DFT results

hybrid DFT (HSE06) run on Ba2MnAs2O8 (P-1) finished: lattice constant a = 5.386 Å, lattice constant b = 5.934 Å, lattice constant c = 7.167 Å
RPA@r2SCAN run on Ta2Pt2AlIn (P-4m2) finished: energy of mixing from TaPtAl and TaPtIn in the F-43m structure = 17.91 meV/atom